DFT results

Calculations on AuIn3Mg3Ni2 (P-62m) with r²SCAN yield a ratio of absorption cross-section to particle volume for a small sphere suspended in water at wavelengths of 400 to 700 nm of 11 μm²/μm³ and a ratio of absorption cross-section to particle volume for a small sphere suspended in water at wavelengths of 700 to 1350 nm of 4.6 μm²/μm³.

Calculations on Ag2Mg4Zn3 (P-3m1) with r²SCAN yield a ratio of absorption cross-section to particle volume for a small sphere suspended in water at wavelengths of 400 to 700 nm of 6.8 μm²/μm³ and a ratio of absorption cross-section to particle volume for a small sphere suspended in water at wavelengths of 700 to 1350 nm of 2.6 μm²/μm³.

With r²SCAN, we obtain for Pt2Sc (C2/m) a ratio of absorption cross-section to particle volume for a small sphere suspended in water at wavelengths of 400 to 700 nm of 12 μm²/μm³ and a ratio of absorption cross-section to particle volume for a small sphere suspended in water at wavelengths of 700 to 1350 nm of 4.6 μm²/μm³.

Calculations on AgMnZn (P4/nmm) with r²SCAN yield a ratio of absorption cross-section to particle volume for a small sphere suspended in water at wavelengths of 400 to 700 nm of 20 μm²/μm³ and a ratio of absorption cross-section to particle volume for a small sphere suspended in water at wavelengths of 700 to 1350 nm of 4.5 μm²/μm³.

Calculations on Ir2Zn11 (I-43m) with r²SCAN yield a ratio of absorption cross-section to particle volume for a small sphere suspended in water at wavelengths of 400 to 700 nm of 11 μm²/μm³ and a ratio of absorption cross-section to particle volume for a small sphere suspended in water at wavelengths of 700 to 1350 nm of 5.8 μm²/μm³.

With r²SCAN, we obtain for ClLa5Sn3 (P6_3/mcm) a ratio of absorption cross-section to particle volume for a small sphere suspended in water at wavelengths of 400 to 700 nm of 17 μm²/μm³ and a ratio of absorption cross-section to particle volume for a small sphere suspended in water at wavelengths of 700 to 1350 nm of 5.8 μm²/μm³.

With r²SCAN, we obtain for B3Ir3Pt (R-3) a ratio of absorption cross-section to particle volume for a small sphere suspended in water at wavelengths of 400 to 700 nm of 17 μm²/μm³ and a ratio of absorption cross-section to particle volume for a small sphere suspended in water at wavelengths of 700 to 1350 nm of 4.3 μm²/μm³.

With r²SCAN, we obtain for Co3RhTi4 (R-3m) a ratio of absorption cross-section to particle volume for a small sphere suspended in water at wavelengths of 400 to 700 nm of 8.3 μm²/μm³ and a ratio of absorption cross-section to particle volume for a small sphere suspended in water at wavelengths of 700 to 1350 nm of 5.8 μm²/μm³.